Simulation summary

* bare W(110), reaction Mo(NMe2)4 → C8H23MoN4* + H* (by C-H scission; Mo(NMe2)4 = tetrakis(dimethylamido)molybdenum) at a full inhibitor layer of aniline (bound by aniline → C6H6N* + ½ H2; 2.7 per nm²), 1.48 nm² cell, gas at 10 Pa: transition-state theory on rev-vdW-DF2//r²SCAN+rVV10 (remark: not checked against measurements; assumes that the H is carried off; the inhibitors move aside, over an unknown barrier; with estimated vibrations) log10(net TOF / s⁻¹) at 150 °C, without competing reactions -10.0, log10(net TOF / s⁻¹) at 250 °C, without competing reactions -9.3, log10(net TOF / s⁻¹) at 350 °C, without competing reactions -8.8
* a-HfO$_{2}$ (6.7 OH/nm²), H2O adsorbed on a full inhibitor layer of methanethiol (bound by MeSH + OH* → CH3S* + H2O; 3.3 per nm²), simulation cell cross-section 1.19 nm²: r²SCAN+rVV10 (remark: one patch of a glass that a learned potential made) adsorption-induced change in cell dipole moment, positive with the positive end outward 0.05 e Å, zero-point energy correction to the adsorption energy 0.10 eV
* OH-covered wurtzite CoO(0001) (5.7 bridging OH/nm²) as a model for the native oxide on Co, reaction O-H* + Mo(C6H6)2 → O-Mo(C6H6)(C6H6·H)*, surface cell area 1.40 nm², p = 10 Pa: transition-state theory on optB88-vdW//r²SCAN+rVV10 (remark: r2SCAN+rVV10 missed its lab check on sticking probabilities; a lower path may exist; a structure isn't fully relaxed; the product can fall back, so it assumes a further step that takes 1 s; this method nearly closes the oxide's gap; with estimated vibrations) log10(net TOF / s⁻¹) at 150 °C, without competing reactions -8.3, log10(net TOF / s⁻¹) at 250 °C, without competing reactions -8.9, log10(net TOF / s⁻¹) at 350 °C, without competing reactions -9.5, log10(net TOF / s⁻¹) at 450 °C, without competing reactions -10.0
* pristine TiN(100), reaction [CH3O]* + Ru(chd)(CO)3 → [CH3O]Ru(chd)(CO)2* + CO (Ru(chd)(CO)3 = tricarbonyl(1,3-cyclohexadiene)ruthenium) at a full inhibitor layer of trimethoxy(propyl)silane (bound by Si(nPr)(OMe)3 → SiC5H13O2* + CH3O*; 1.7 per nm²), less one molecule per cell,, surface cell area 1.78 nm², p = 10 Pa: transition-state theory on optB88-vdW//r²SCAN+rVV10 (remark: not checked against measurements; a spectator ligand has slipped on or left its metal; with estimated vibrations) log10(net TOF / s⁻¹) at 150 °C, without competing reactions -23.1, log10(net TOF / s⁻¹) at 250 °C, without competing reactions -19.2, log10(net TOF / s⁻¹) at 350 °C, without competing reactions -16.6
* amorphous MoO3 with 4.1 OH per nm² (a model of molybdenum's native oxide), carrying the product of O-H* + Ru(C6H6)(chd) → O-Ru(C6H6)(chd·H)*, reaction Ru(C6H6)(chd·H)* + H2 → RuH(C6H6)* + chd·H2, surface cell area 1.46 nm², p = 10 Pa: transition-state theory on rev-vdW-DF2//r²SCAN+rVV10 (remark: not checked against measurements; a lower path may exist; one patch of a glass that a learned potential made; the precursor's own reaction is doubtful; with estimated vibrations) log10(net TOF / s⁻¹) at 150 °C, without competing reactions -15.1, log10(net TOF / s⁻¹) at 250 °C, without competing reactions -11.6, log10(net TOF / s⁻¹) at 350 °C, without competing reactions -9.3, log10(net TOF / s⁻¹) at 450 °C, without competing reactions -7.6
* pristine Ru(0001), H2O adsorbed on a full inhibitor layer of trimethylamine (bound by NMe3 → C3H8N* + ½ H2; 3.2 per nm²), simulation cell cross-section 1.57 nm²: transition-state theory on optB88-vdW//r²SCAN+rVV10 (remark: r2SCAN+rVV10 missed its lab check on layers' densities and losses; includes a rearrangement of the surface) Arrhenius parameter E$_{a}$ of molecular desorption at 250 °C 0.45 eV, common logarithm of k$_{des}$ in s⁻¹ for the molecularly adsorbed species leaving intact at 150 °C 9.5, common logarithm of k$_{des}$ in s⁻¹ for the molecularly adsorbed species leaving intact at 250 °C 10.5, common logarithm of k$_{des}$ in s⁻¹ for the molecularly adsorbed species leaving intact at 350 °C 11.2, common logarithm of k$_{des}$ in s⁻¹ for the molecularly adsorbed species leaving intact at 450 °C 11.7
* pristine Mo(110), reaction MoF6 → MoF5* + F* at a full inhibitor layer of butylphosphonic acid (bound by BuPO3H2 → PC4H10O3* + ½ H2; 5.9 per nm²), surface cell area 1.54 nm², p = 10 Pa: transition-state theory on rev-vdW-DF2//r²SCAN+rVV10 (remark: not checked against measurements; a structure isn't fully relaxed; each molecule is taken to wait as the bound ion; from a constrained structure, not a true saddle; its electronic state is in doubt; the adsorbed precursor is ionized, so this holds only at about one per cell; the inhibitors move aside, over an unknown barrier; with estimated vibrations) log10[k(400 °C)/s⁻¹] for the adsorbed precursor state reacting -36.1
* bare Cu(111), (benzene)(1,3-cyclohexadiene)ruthenium adsorbed on a full inhibitor layer of butanethiol (bound by BuSH → C4H9S* + ½ H2; 6.1 per nm²), 1.48 nm² cell, gas at 10 Pa: transition-state theory on optB88-vdW//r²SCAN+rVV10 (remark: not checked against measurements; with estimated vibrations) log₁₀ of the equilibrium fractional surface coverage of the undissociated molecule at 250 °C, reactions excluded -9.7
* Si$_{0.5}$Ge$_{0.5}$(100)-(2×1) with the dangling bond of each dimer atom saturated by one H, reaction Ru(dmbd)(CO)3 → Ru(dmbd)(CO)2* + CO (Ru(dmbd)(CO)3 = tricarbonyl(2,3-dimethylbutadiene)ruthenium), simulation cell cross-section 1.22 nm²: optB88-vdW//r²SCAN+rVV10 (remark: not checked against measurements; one random arrangement of the alloy) reaction energy from the separated reactants to the adsorbed products 0.11 eV, ΔE$_{rxn}$ (separated reactants → separated products) 0.29 eV, desorption energy E$_{des}$ of the gas-phase product 0.18 eV
* methylated amorphous SiO$_{2}$ with 2.8 Si-CH$_{3}$/nm² and 1.4 OH/nm² (model of SiOCH), bis(N,N'-diisopropylacetamidinato)cobalt adsorbed, surface cell area 1.45 nm², p = 10 Pa: transition-state theory on rev-vdW-DF2//r²SCAN+rVV10 (remark: not checked against measurements; one patch of a glass that a learned potential made; the slab may have a lower form) log₁₀ of the equilibrium fractional surface coverage of the undissociated molecule at 250 °C, reactions excluded -7.0
* clean W(110) vs. amorphous SiO$_{2}$ with 4.1 OH/nm², initial uptake of WF6 with no inhibitor, precursor supplied at 10 Pa: transition-state theory on rev-vdW-DF2//r²SCAN+rVV10 (no better than guessing on published processes) (remark: this method missed its lab check on sticking probabilities; first steps on ideal surfaces, not a film's selectivity; one patch of a glass that a learned potential made; the slab has a lower form; this approach missed its lab check on selectivity) log10 of the uptake rate ratio of W(110) to SiO$_{2}$ at 250 °C 7.2, log10 of the uptake rate ratio of W(110) to SiO$_{2}$ at 400 °C 6.7, log10 of the uptake rate ratio of W(110) to SiO$_{2}$ at 550 °C 6.3
* (0001) facet of wurtzite-type ZnO bearing 5.6 bridging hydroxyl (OH) groups per square nanometer, reaction O-H* + MoCl5 → O-MoCl4* + HCl, surface cell area 1.08 nm², p = 10 Pa: transition-state theory on HSE06-D3(BJ)//r²SCAN+rVV10 (remark: r2SCAN+rVV10 missed its lab check on sticking probabilities; a higher saddle may lie on the way; includes a rearrangement of the surface; the polar slab has an unscreened field; the saddle may be that of another motion; with estimated vibrations) log10[k(250 °C)/s⁻¹] for the adsorbed precursor state reacting -3.0
* product state of O-H* + MoO$_{2}$Br$_{2}$ → O-MoO$_{2}$Br* + HBr on hydroxylated monoclinic ZrO$_{2}$(-111) (4.5 bridging OH nm⁻²), reaction MoO2Br* + H2 → MoHO2* + HBr, surface cell area 1.33 nm², p = 10 Pa: transition-state theory on optB88-vdW//r²SCAN+rVV10 (remark: not checked against measurements; the adsorbed and transition states count from slightly different forms of the surface; the reference surface relaxed to a lower form) log10(net TOF / s⁻¹) at 150 °C, without competing reactions -16.1, log10(net TOF / s⁻¹) at 250 °C, without competing reactions -12.5, log10(net TOF / s⁻¹) at 350 °C, without competing reactions -10.1, log10(net TOF / s⁻¹) at 450 °C, without competing reactions -8.3
* Si(100)-(2×1), with one NH2 and one H on each dimer, and every NH2 on the same side of the row, reaction Si-H* + MoOCl4 → Si-(MoOCl4·H)*, 1.18 nm² cell: r²SCAN+rVV10 (remark: not checked against measurements) reaction energy from the separated reactants to the adsorbed products -0.87 eV
* 2×1-reconstructed Ge(100) with both atoms of each dimer terminated by one H apiece, reaction Ge-H* + SiCl4 → Ge-SiCl3* + HCl, simulation cell cross-section 1.28 nm²: optB88-vdW//r²SCAN+rVV10 (remark: not checked against measurements) reaction energy from the separated reactants to the adsorbed products -0.07 eV, ΔE$_{rxn}$ (separated reactants → separated products) 0.12 eV, desorption energy E$_{des}$ of the gas-phase product 0.19 eV
* amorphous Si$_{3}$N$_{4}$ surface with 4.3 F atoms and 4.3 NH groups per nm², bis(ethylcyclopentadienyl)ruthenium adsorbed, surface cell area 1.16 nm², p = 10 Pa: transition-state theory on rev-vdW-DF2//r²SCAN+rVV10 (remark: not checked against measurements; crowded by its periodic images; one patch of a glass that a learned potential made; the slab has a lower form) log₁₀ of the equilibrium fractional surface coverage of the undissociated molecule at 250 °C, reactions excluded -6.9
* a-Al$_{2}$O$_{3}$ (7.2 OH/nm²), reaction O-H* + InCp → O-In* + CpH (InCp = (cyclopentadienyl)indium) at a full inhibitor layer of (dimethylamino)trimethylsilane (bound by SiMe3(NMe2) + H* → SiC3H9* + C2H7N; 2.7 per nm²), simulation cell cross-section 1.11 nm²: r²SCAN+rVV10 (remark: one patch of a glass that a learned potential made; the slab has a lower form) interatomic distance between the reacting hydrogen and carbon atoms at the transition state 1.40 Å, interatomic distance between the reacting indium and oxygen atoms at the transition state 3.06 Å, interatomic distance between the reacting oxygen and hydrogen atoms at the transition state 1.26 Å, reacting In-C distance at the transition state, shortest of 5 2.91 Å, longest of 5 reacting In–C distances in the TS geometry 3.11 Å
* pristine Co(0001), reaction Mo(NtBu)2(NMe2)2 → Mo(NtBu)(NMe2)2* + NtBu* (Mo(NtBu)2(NMe2)2 = bis(tert-butylimido)bis(dimethylamido)molybdenum), surface cell area 1.47 nm², p = 10 Pa: transition-state theory on r²SCAN+rVV10 (remark: this method missed its lab check on sticking probabilities; a higher saddle may lie on the way) Arrhenius activation energy of the surface reaction starting from the adsorbed state at 250 °C 0.14 eV, log10 of the frequency factor for reaction of the adsorbed molecule in s⁻¹ at 250 °C 12.1, log10[k(250 °C)/s⁻¹] for the adsorbed precursor state reacting 10.7, log10 of the backward rate constant (s⁻¹) at 250 °C -0.5, log10 of the reaction probability per surface collision at 250 °C 0.0